PET-MAD-S 1.6 (machine-learned potential) run on RuWP2 (space group Pmn21) finished: Hill shear modulus = 83.22 GPa, E_VRH = 216.6 GPa
PBEsol run on SnPbSTe (space group R3m), neutral Te-site vacancy, 28-atom host supercell finished: average outward displacement of the defect's nearest neighbors = -0.151 Å, maximum host-atom displacement = 0.472 Å
LDA run on ReMoS2Se2 (space group Cm), isolated sheet, layer count 1 (remark: doubtful) finished: E_vac − EF = 4.97 eV
PBE run on Ga6PNAs3Sb (space group P1), Ge replacing As (site 3 of 3), 1/12 substitution finished: substitution energy = 0.95 eV
PBEsol run on C40 VSi2 (0001) surface, 8.4 Å thick layer finished: specific surface energy = 2.39 J/m2
PBE run on NiPtSi2 (space group Pmc21), Pd replacing Ni, 1/8 substitution finished: substitution energy = 0.09 eV
PBE run on Ru2Si (001) surface (space group Pnma), 3.7 Å thick layer finished: E_vac − EF = 4.33 eV
PBE run on W2TaN3 (space group P-6m2), C replacing N (next to 6 W), 1/12 substitution finished: density of electronic states g(E) within roughly 0.4 eV on either side of the Fermi level = 0.422 states/eV per atom
PBEsol run on Ta2ZrC3 (space group C2/m), W replacing Ta (site 2 of 2), 25% W substitution finished: cell parameter a = 16.48 Å, lattice constant b = 3.177 Å, c-axis lattice parameter = 5.493 Å, average of the 6 shortest interatomic distances from the doping site = 2.227 Å, change in average atomic volume = -1.359 %
HSE06@PBE run on Bi2SSeTe (space group R3m) finished: calculated direct band gap = 1.286 eV
PBE run on Zn5S2Se2Te (100) surface (space group Imm2), 4.0 Å thick layer (remark: doubtful: it includes the strain energy of another functional's geometry) finished: specific surface energy = 0.34 J/m2
PBE run on Mn2CsP2 (space group I4/mmm), Ba replacing Cs, 1/5 substitution (remark: doubtful: it includes the strain energy of another functional's geometry) finished: substitution energy = -0.81 eV
PBE run on CuAgMg2As2 (space group P-4m2) finished: density of electronic states g(E) within roughly 0.2 eV on either side of the Fermi level = 0.076 states/eV per atom
PET-MAD-S 1.6+D3(BJ) (machine-learned potential) run on alpha-MgCl2 (space group R-3m), isolated sheet, layer count 1 finished: cleavage energy Ecl = 0.21 J/m2
HSEsol run on TiCdCl6 (space group C2), isolated sheet, layer count 1 finished: electron affinity = 5.44 eV
HSE06 run on Al6GaP7 (space group Cm) finished: calculated largest spacing between adjacent energy levels near the Fermi level = 2.219 eV, calculated energy separation between the highest filled and lowest empty states = 2.219 eV